Crystal & Functional & Remark & Result \\
\hline
cubic ScNiSb(110) deposited on cubic SrN2O6(110) & r²SCAN+rVV10 & - & work of separation (WoS) 1.22 J/m^2; minimum atom–atom distance between film and substrate 1.79 angstrom; interfacial dipole shift 0.12 eV \\
cubic LaPb3(110) deposited on cubic YPt3(110) & r²SCAN+rVV10 & - & work of separation (WoS) 3.12 J/m^2; minimum atom–atom distance between film and substrate 2.70 angstrom; Φ(LaPb3) − Φ(YPt3) -1.58 eV \\
tetragonal Mo2N(001) deposited on tetragonal Hf3Te2(001) & r²SCAN+rVV10 & - & work of separation (WoS) 0.91 J/m^2; minimum atom–atom distance between film and substrate 2.86 angstrom; Φ(Mo2N) − Φ(Hf3Te2) -0.24 eV \\
tetragonal AgAlSe2(101) deposited on tetragonal AgLaOS(102) & r²SCAN+rVV10 & - & work of separation (WoS) 0.71 J/m^2; minimum atom–atom distance between film and substrate 1.74 angstrom; interfacial dipole shift 0.89 eV \\
Cmc21 WP2(111) on P-3m1 TiS2(0001) & r²SCAN+rVV10 & this method failed a lab check: work of separation & work of separation (WoS) 0.97 J/m^2 \\
hexagonal Nb3Se4(10-10) deposited on SiO2(001) [I-42d] & r²SCAN+rVV10 & this method failed a lab check: work of separation & work of separation (WoS) 1.44 J/m^2 \\
orthorhombic Fe3Al2Si4(010) deposited on trigonal Sb2Te(0001) & r²SCAN+rVV10 & - & work of separation (WoS) 1.54 J/m^2; minimum atom–atom distance between film and substrate 2.43 angstrom; Φ(Fe3Al2Si4) − Φ(Sb2Te) -0.37 eV \\
cubic ScSe(100) deposited on trigonal Nd2O3(0001) & r²SCAN+rVV10 & this method failed a lab check: work of separation & work of separation (WoS) 1.14 J/m^2 \\
cubic LuS(100) deposited on cubic TiW(110) [bcc (110)] & r²SCAN+rVV10 & - & work of separation (WoS) 2.30 J/m^2; minimum atom–atom distance between film and substrate 2.51 angstrom; Φ(LuS) − Φ(TiW) -2.12 eV \\
rhombohedral RbHoO2(0001) deposited on tetragonal NbO2(100) & r²SCAN+rVV10 & - & work of separation (WoS) 0.38 J/m^2; minimum atom–atom distance between film and substrate 3.02 angstrom; interfacial dipole shift -2.32 eV \\
P4/nmm SnO(001) on Pbam Bi2Al4O9(010) & r²SCAN+rVV10 & - & work of separation (WoS) 0.16 J/m^2; minimum atom–atom distance between film and substrate 3.58 angstrom; interfacial dipole shift -0.03 eV \\
cubic LaZn(110) deposited on hexagonal WN(0001) & r²SCAN+rVV10 & - & work of separation (WoS) 4.09 J/m^2; minimum atom–atom distance between film and substrate 2.05 angstrom; Φ(LaZn) − Φ(WN) -3.89 eV \\
Fm-3m ZrC(100) on Fm-3m SrS(100) & r²SCAN+rVV10 & this method failed a lab check: work of separation & work of separation (WoS) 0.59 J/m^2 \\
rhombohedral MoB2(10-14) deposited on hexagonal Os(10-10) & r²SCAN+rVV10 & - & work of separation (WoS) 4.80 J/m^2; minimum atom–atom distance between film and substrate 2.18 angstrom; Φ(MoB2) − Φ(Os) -0.38 eV \\
cubic PrMg(110) deposited on orthorhombic AgCd2GaS4(100) & r²SCAN+rVV10 & this method failed a lab check: work of separation & work of separation (WoS) 1.92 J/m^2 \\
NiAl(110) in contact with SnO2(110) (rutile type) & r²SCAN+rVV10 & this method failed its lab check & interfacial cleavage energy 1.63 J/m^2; Wad (capped at 2γ_metal) 1.63 J/m^2; Young–Dupré contact angle 101 ° \\
cubic C(100) deposited on orthorhombic GeAsSe(001) & r²SCAN+rVV10 & - & work of separation (WoS) 0.22 J/m^2; minimum atom–atom distance between film and substrate 2.08 angstrom; interfacial dipole shift 1.12 eV \\
tetragonal AlGaAs2(100) [zincblende (110)] deposited on tetragonal CdSnP2(110) & r²SCAN+rVV10 & - & interfacial separation energy per unit area 1.83 J/m^2; d_min across the interface 2.34 angstrom; potential step due to the interface dipole -0.03 eV \\
Pb(111) in contact with Al-terminated Ta2AlC(0001) (211 MAX type) & r²SCAN+rVV10 & - & interfacial cleavage energy 1.59 J/m^2; Wad (capped at 2γ_metal) 0.93 J/m^2; Young–Dupré contact angle 0 °; film–substrate separation 2.64 angstrom \\
TiN(001) in contact with ZrSi2(111) (C49 type) & r²SCAN+rVV10 & - & interfacial cleavage energy 1.28 J/m^2; Wad (capped at 2γ_metal) 1.28 J/m^2; Young–Dupré contact angle 106 °; film–substrate separation 1.73 angstrom \\
cubic CaF2(110) deposited on rhombohedral LaAlO3(10-14) & r²SCAN+rVV10 & - & work of separation (WoS) 1.04 J/m^2; minimum atom–atom distance between film and substrate 2.27 angstrom; interfacial dipole shift -1.62 eV \\
HfO2(010) [Pbca] deposited on trigonal SrZn2As2(0001) & r²SCAN+rVV10 & - & work of separation (WoS) 0.97 J/m^2; minimum atom–atom distance between film and substrate 1.97 angstrom; interfacial dipole shift 0.09 eV \\
tetragonal Zr2Ni(101) deposited on hexagonal Pd2Ge(10-10) & r²SCAN+rVV10 & - & work of separation (WoS) 3.85 J/m^2; minimum atom–atom distance between film and substrate 2.41 angstrom; Φ(Zr2Ni) − Φ(Pd2Ge) -1.12 eV \\
Ir(111) in contact with WO3(001) (monoclinic tungsten trioxide type) & r²SCAN+rVV10 & this method failed a lab check: a work of adhesion's change between two substrates & interfacial cleavage energy 0.74 J/m^2; Wad (capped at 2γ_metal) 0.74 J/m^2; Young–Dupré contact angle 138 ° \\